DFT results

DFT-HSE06 predicts that Zr on Al's site next to Zr on Al's site in wurtzite AlN [P63mc] (charge -1, spin 1/2, about Cs symmetry, nucleus: Al with 4 N at 1.88 to 1.90 Å, 5.4 Å from the atom with the most spin, mean of 2 alike) (remark: the isotropic part lacks core polarization) has a smallest-magnitude principal value of the ²⁷Al hyperfine tensor of 5.87 MHz, an intermediate-magnitude principal value of the ²⁷Al hyperfine tensor of 5.90 MHz and a principal ²⁷Al hyperfine coupling of largest magnitude of 7.17 MHz.
DFT-HSE06 predicts that Zr on Al's site next to interstitial H in alpha-Al2O3 [R-3c] (charge -1, spin 1/2, about C1 symmetry, nucleus: Al with 6 O at 1.85 to 2.01 Å, 3.44 Å from the atom with the most spin) (remark: the isotropic part lacks core polarization) has a smallest-magnitude principal value of the ²⁷Al hyperfine tensor of 14.9 MHz, an intermediate-magnitude principal value of the ²⁷Al hyperfine tensor of 15.4 MHz and a principal ²⁷Al hyperfine coupling of largest magnitude of 17.9 MHz.